Computed values

## Cs3SbAsBr9 in P3m1, No. 156, in the unit cell of Cs3SbAsI9
PBE results
mean distance to the nearest neighbour: 2.964 Å
mean distance from the Br site to its first shell of neighbours: 2.828 Å

## rutile ruthenia, +2.4% equibiaxial strain in (001), other strain components zero
PBEsol results
mean distance to the nearest neighbour: 1.976 Å
shortest distance from Ru to its first shell of neighbours: 1.976 Å
longest distance from Ru to its first shell of neighbours: 1.995 Å

## LiNbP3O10H in C2, on the lattice of LiVP3O10H
PBEsol results
mean distance to the nearest neighbour: 1.527 Å
mean distance from the Nb site to its 6 nearest neighbours: 2.059 Å

## Hf3ZrSi4 in Pm, No. 6, in the unit cell of ZrTi3Si4
PBE results
mean distance to the nearest neighbour: 2.511 Å
mean distance from the Hf site to its 7 nearest neighbours: 2.676 Å